β-Si3N4(0001) functionalized with NH2 at 6.0/nm² and NH at 6.0/nm², band of the antisymmetric N-H stretch of weakly hydrogen-bonded NH2 bonded to Si (one mode per cell) at the reacting site after the step N-H* + Hf(NEtMe)4 → N-Hf(NEtMe)3* + HNEtMe, 1.5 nm² cell by r2SCAN+rVV10 (remark: not checked against measurements; the product may have lower forms) → IR band intensity per simulation cell (electric field along the surface normal) 0.1 km/mol
pristine Rh(111) slab, band of the Mo-Cl stretch of Cl bonded to Mo (one mode per cell) at the reacting site before the step MoO2Cl* → MoO2* + Cl* (earlier: MoO2Cl2 dissociates at its bond to Cl), 1.0 nm² cell by PBEsol (remark: not checked against measurements) → IR band intensity per simulation cell (electric field along the surface normal) 37 km/mol
silicon (001) (clean, 2x1 reconstruction), band of the As-H stretch of AsH2 bonded to Si (the higher in wavenumber of 2 such; one mode per cell) at the reacting site after the step AsH3(g) → AsH2* + H* (at the two atoms of one dimer (bare Si and bare Sn)), 2.4 nm² cell by PBEsol (remark: not checked against measurements; the product may have lower forms) → IR band intensity per simulation cell (electric field along the surface normal) 2.0 km/mol
aminated monoclinic HfO2(001) covered with bridging NH2 (3.8 per nm²) and bridging OH (3.8 per nm²), band of the O-H stretch of hydrogen-bonded OH bonded to two Hf (one mode per cell) at the reacting site after the step N-H* + SiMe3(NMe2) → N-SiMe3* + HNMe2, 1.1 nm² cell by rev-vdW-DF2 (remark: not checked against measurements; the product may have lower forms) → IR band intensity per simulation cell (electric field along the surface normal) 4.0 km/mol
amorphous SiO2 surface with 4.1 OH groups per nm², band of the bend of OH bonded to Si (mixed with the motion of the slab's own bonds; Si-O stretch of OH bonded to Si; the 2nd highest in wavenumber of 3 such; one mode per cell) at the reacting site before the step O-H* + SiMe3(NEt2) → O-SiMe2(NEt2)* + CH4, 1.5 nm² cell by rev-vdW-DF2 (remark: not checked against measurements; one small patch, and a learned potential made the glass; less sure, as it couples to atoms that were held) → IR band intensity per simulation cell (electric field along the surface normal) 62 km/mol
bare monoclinic ZrO2 (-111) slab, band of the symmetric N-C stretch of CH3 bonded to N (one mode per cell) at the reacting site after the step SiMe3(NMe2) → SiMe3* + NMe2*, 1.3 nm² cell by r2SCAN+rVV10 (remark: not checked against measurements; the product may have lower forms) → IR band intensity per simulation cell (electric field along the surface normal) 1.1 km/mol
pristine W(110) slab, band of the rock of CH3 bonded to Si and W (the lower in wavenumber of 2 such; 3 modes per cell) at the reacting site after the step SiMe3(NMe2) → SiMe3* + NMe2*, 1.1 nm² cell by rev-vdW-DF2 (remark: not checked against measurements; the product may have lower forms) → IR band intensity per simulation cell (electric field along the surface normal) 0.2 km/mol
AlN(10-10) slab with a single H adsorbed on every top-layer N and a single OH on every top-layer Al, band of the O-H stretch of weakly hydrogen-bonded OH bonded to Al (one mode per cell) at the reacting site after the step O-H* + Hf(NMe2)4 → O-Hf(NMe2)3* + HNMe2, 0.9 nm² cell by PBEsol (remark: not checked against measurements; the product may have lower forms; rough, from few k-points) → infrared band strength per cell, summed over the two in-plane axes 180 km/mol
amorphous InGaZnO4 surface with 6.9 OH groups per nm², band of the Ga-O stretch of OH bonded to Ga (one mode per cell) at the reacting site before the step O-H* + Si2Cl6 → O-Si(SiCl3)Cl2* + HCl (SiCl3 = trichlorosilyl), 1.2 nm² cell by PBEsol (remark: not checked against measurements; one small patch, and a learned potential made the glass) → IR band intensity per simulation cell (electric field along the surface normal) 19 km/mol
Ru(0001), with a quarter layer of O in hcp hollows (2×2), band of the antisymmetric C-H stretch of CH3 bonded to Pt (6 modes per cell) at the reacting site after the step Pt(MeCp)Me3 → C9H15Pt* + H* (Pt(MeCp)Me3 dissociates at a C-H bond of the ring's methyl), 1.0 nm² cell by rev-vdW-DF2 (remark: not checked against measurements; the product may have lower forms) → IR band intensity per simulation cell (electric field along the surface normal) 40 km/mol
pristine Ir(111) slab, band of the rock of CH3 bonded to C (mixed with the twist of CH2 bonded to C and Ir; the higher in wavenumber of 2 such; one mode per cell) at the reacting site before the step Et* + H* → C2H6 (earlier: C2H6 dissociates at a bond to H), 1.0 nm² cell by PBEsol (remark: not checked against measurements) → IR band intensity per simulation cell (electric field along the surface normal) 0.0 km/mol
hydroxylated α-Al2O3(0001), with 15.3 bridging OH per nm², band of the bend of CH bonded to two C and Hf (mixed with the C-C stretch of CH bonded to two C; C-C stretch of CH3 bonded to C; the 3rd highest in wavenumber of 8 such; one mode per cell) at the reacting site after the step O-H* + Hf(MeCp)2Me(OMe) → O-Hf(MeCp)2(OMe)* + CH4, 1.4 nm² cell by PBEsol (remark: not checked against measurements; the product may have lower forms) → IR band intensity per simulation cell (electric field along the surface normal) 0.8 km/mol
pristine (010) face of beta-Ga2O3, band of the Hf-O stretch of O bonded to two Ga and Hf (mixed with the Ga-O stretch of O bonded to two Ga and Hf; skeletal bend at Ga bonded to five O; one mode per cell) at the reacting site after the step HfCl4 → HfCl3* + Cl*, 1.4 nm² cell by r2SCAN+rVV10 (remark: not checked against measurements; other bonds also changed, which the equation doesn't show; the product may have lower forms) → IR band intensity per simulation cell (electric field along the surface normal) 26 km/mol
bare Mo(110), band of the rock of NH2 bonded to two Mo (mixed with the twist of NH2 bonded to two Mo; 2 modes per cell) at the reacting site after the step N2H4 → NH2* + NH2* (N2H4 dissociates at its N-N bond), 1.1 nm² cell by rev-vdW-DF2 (remark: not checked against measurements; the product may have lower forms) → IR band intensity per simulation cell (electric field along the surface normal) 0.1 km/mol
hexagonal-phase La2O3(0001), bare, band of the umbrella of CH3 bonded to N (mixed with the antisymmetric deformation of CH3 bonded to N; 2 modes per cell) at the reacting site after the step SiMe3(NMe2) → SiMe3* + NMe2*, 1.2 nm² cell by PBEsol (remark: not checked against measurements; the product may have lower forms; rough, from few k-points) → infrared band strength per cell, summed over the two in-plane axes 13 km/mol
bare GaN(10-10), band of the torsion of CH3 bonded to N (one mode per cell) at the reacting site after the step Hf(NMe2)4 → Hf(NMe2)3* + NMe2*, 1.0 nm² cell by r2SCAN+rVV10 (remark: not checked against measurements; the product may have lower forms) → IR band intensity per simulation cell (electric field along the surface normal) 0.0 km/mol